r2SCANh gives Ga16AsN15 (space group Im-3m) a heat of formation of -0.05 eV/atom.
DFT-HSE06 gives Ga1 N2 Sc1 (space group Pmc2₁) a heat of formation of -1.12 eV/atom.
DFT-r2SCAN predicts that Ti3 V1 (space group Immm) (no spin) has a heat of formation of 0.14 eV/atom.
DFT-r2SCAN predicts that Ca2 K2 O7 Si2 (space group P6₃/mcm) has a heat of formation of -2.91 eV/atom.
r2SCAN+rVV10 predicts that Ba4 Sb4 Ti1 (space group P4̄3n) has a heat of formation of -1.17 eV/atom.
DFT-r2SCAN gives Co1 Fe1 P1 (space group Pnma) a heat of formation of -0.43 eV/atom.
r2SCAN+rVV10 gives Tm2MgSe4 (space group Fd-3m) a heat of formation of -1.97 eV/atom.
r2SCAN+rVV10 predicts that Al1 In1 Te2 (space group I4/mcm) has a heat of formation of -0.45 eV/atom.